{"compound": "gaseous Pt(OH)(dmap)⁻", "system": "anion of: (1-dimethylamino-2-propoxo)(hydroxo)platinum", "method": "ωB97M-V//ωB97X-D3(BJ)", "ground-state spin multiplicity": 2}
{"compound": "gaseous RhCl4F2", "method": "ωB97M-V//ωB97X-D3(BJ)", "remark": "a species has a lower, rearranged form", "ground-state spin multiplicity": 4}
{"compound": "gaseous Cr(C2Me2)(CO)4⁺", "system": "cation of: (2-butyne)tetracarbonylchromium", "method": "ωB97M-V//ωB97X-D3(BJ)", "ground-state spin multiplicity": 2}
{"compound": "gaseous Mo(OH)4", "method": "ωB97M-V//ωB97X-D3(BJ)", "ground-state spin multiplicity": 3}
{"compound": "gaseous Mo(CH3C(CH2)(CH3)N)((CH3)3CN)Cl2", "method": "ωB97M-V//ωB97X-D3(BJ)", "remark": "a species has a lower, rearranged form", "ground-state spin multiplicity": 2}
{"compound": "gaseous MoO((CH3)3CNH)Cl2", "method": "ωB97M-V//ωB97X-D3(BJ)", "ground-state spin multiplicity": 2}
{"compound": "gaseous V(SiH3)3⁻", "system": "rearranged, anion of: tris(silyl)vanadium", "method": "ωB97M-V//ωB97X-D3(BJ)", "ground-state spin multiplicity": 4}
{"compound": "gaseous CuOI", "method": "ωB97M-V//ωB97X-D3(BJ)", "ground-state spin multiplicity": 3}